Computed values

NaC2O2 (#14) by r2SCAN + spin-orbit coupling => r2SCAN E_g w/ SOC 2.89 eV